At the transition-state theory on r2SCAN+rVV10 (no better than guessing on published processes) level, the initial uptake of bis(cyclopentadienyl)dimethylhafnium with no inhibitor on clean (111) surface of copper in comparison with amorphous Al2O3 bearing 7.2 OH per square nanometer (precursor pressure at the surface 10 Pa) (remark: this method missed its lab check on sticking probabilities; first steps on ideal surfaces, not a film's selectivity; one patch of a glass that a learned potential made; the limits are for a further step that takes 1 s or no time; the slab has a lower form; this approach missed its lab check on selectivity; uptake on Cu(111) may be too high) shows a lower bound on the uptake rate on Cu(111) relative to that on Al2O3 at 150 °C, as log10 of -7.4, a lower bound on the uptake rate on Cu(111) relative to that on Al2O3 at 250 °C, as log10 of -8.1, a lower bound on the uptake rate on Cu(111) relative to that on Al2O3 at 350 °C, as log10 of -6.9, an upper limit of the common logarithm of the uptake rate on Cu(111) divided by that on Al2O3, 150 °C of -2.7, an upper limit of the common logarithm of the uptake rate on Cu(111) divided by that on Al2O3, 250 °C of -3.0 and an upper limit of the common logarithm of the uptake rate on Cu(111) divided by that on Al2O3, 350 °C of -2.6.